Calculated properties

At the LAK on r2SCAN geometries level, an H atom (neighbours In at 1.91 Å (which has 4 O), In at 2.05 Å (5 O); nearest O at 2.70 and 2.85 Å) at an O vacancy holding one H (charge 0; as H on metal; the missing O was bonded to 3 In; nearest metals In at 1.9 Å, In at 2.3 Å, In at 2.8 Å, In at 3.1 Å and Ga at 3.1 Å) in amorphous indium gallium zinc oxide with an atomic ratio of In:Ga:Zn = 4:1:1 (remark: a learned potential made the glass; the structure isn't a minimum in HSE06; this form is never the stable one in HSE06) shows a net s spin on the atom (in its PAW sphere) of 0.004 electrons.